Computed values

compound & space group & case & theory & remark & absorption onset (α = 1 μm⁻¹) [eV] \\
\hline
Li$_2$B$_2$S$_5$ & Cmcm, #63 & - & r²SCAN+rVV10 with independent particles and HSE06's gap, where absorption reaches 1 per μm & by direct transitions alone, 0.18 eV above the indirect gap & 3.65 \\
SrAg2GeS4 & I-42m & - & r²SCAN with independent particles and r²SCAN's gap, where absorption reaches 1 per μm & by direct transitions alone, 1.55 eV above the indirect gap & 2.27 \\
Li2AuAlAs2 & Ibam & gap: HSE06, wavelength: 589, thickness: 500 & r²SCAN+rVV10 with independent particles and HSE06's gap, where absorption reaches 1 per μm & - & 0.92 \\
CsPt$_2$S$_3$ & R-3m, #166 & - & r²SCAN+rVV10 with independent particles and r²SCAN+rVV10's gap, where absorption reaches 1 per μm & by direct transitions alone, 0.07 eV above the indirect gap & 1.50 \\
BiScKr2F6 & Fm-3m & gap: HSE06, wavelength: 193, thickness: 500 & r²SCAN with independent particles and HSE06's gap, where absorption reaches 1 per μm & - & 7.14 \\
BaHgTeS & Cmc21 & - & r²SCAN with independent particles and vdW-DF-cx's gap, where absorption reaches 1 per μm & - & 0.81 \\
Ba$_3$NbSb$_2$NTe & Pnma, #62 & gap: HSE06, wavelength: 589, thickness: 100 & r²SCAN with independent particles and HSE06's gap, where absorption reaches 1 per μm & - & 1.27 \\
beta-GaS & P63/mmc & - & r²SCAN+rVV10 with independent particles and HSE06's gap, where absorption reaches 1 per μm & by direct transitions alone, 0.61 eV above the indirect gap & 2.94 \\
Mg$_3$W$_4$Se$_8$Br$_6$ & P312, #149 & - & r²SCAN+rVV10 with independent particles and HSE06's gap, where absorption reaches 1 per μm & - & 2.03 \\
GaSbO4 & Cmmm & - & r²SCAN+rVV10 with independent particles and HSE06's gap, where absorption reaches 1 per μm & 0.74 eV above the gap & 3.86 \\
NaCuS & P63/mmc & - & r²SCAN+rVV10 with independent particles and HSE06's gap, where absorption reaches 1 per μm & - & 1.60 \\
AlSnO(BO$_3$) & Pnma, #62 & - & r²SCAN with independent particles and HSE06's gap, where absorption reaches 1 per μm & 0.35 eV above the gap & 4.01 \\